Calculated properties

Compound, Symmetry, Case, Theory, Work function φ [eV]
Zr2RuOs (331), Fm-3m, -, r2SCAN, 3.93
MnPt6Zn5 (112), Cmmm, -, r2SCAN, 4.75
Co2AlGe (211), Fm-3m, -, r2SCAN, 4.48
Mn3Al2B2 (150), Cmmm, -, r2SCAN, 4.94
Zr2TiN, P63/mmc, (10-12) surface, r2SCAN, 3.55
IrSb (21-30), P6_3/mmc, -, PBEsol, 4.86
ZrNi4Sn (110), F-43m, -, r2SCAN, 4.28
Pr3SiS2 (105), Immm, -, r2SCAN+rVV10, 2.89
Sc2Ti3Ge4, Pnma, (010) surface, r2SCAN, 4.84
Bf-TiB (010), -, -, r2SCAN+rVV10, 3.50
ZrAgZn, P4/nmm, (001) surface, r2SCAN, 3.61
Tb3Cu2Ge4 (111), C2/m, -, r2SCAN, 3.54
monoclinic Pt3Si (10-1), -, -, r2SCAN, 5.17
ScNbB3 (010), Cmcm, -, r2SCAN, 3.71
Y2Rh2In, Immm, (112) surface, r2SCAN, 3.56
La2Pd4Al3, Cmce, (130) surface, r2SCAN, 3.36
Ca2CrWO6 (11-3), P2_1/c, -, r2SCAN, 3.76
TiPd2Al3 (110), P4/mmm, -, r2SCAN, 4.62
CaAu4Sn12, Im-3, (110) surface, r2SCAN, 4.51
LiSnTe2 (13-1), C2/c, -, r2SCAN+rVV10, 4.93
cubic antiperovskite Mn3InN (111), -, -, r2SCAN, 4.52
Zr2PtSi2 (001), C2/m, -, r2SCAN, 4.66
PaZrCo, Fddd, "(133) surface, no spin", r2SCAN, 3.44
HfTa3C4 (021), Cmmm, -, r2SCAN, 3.37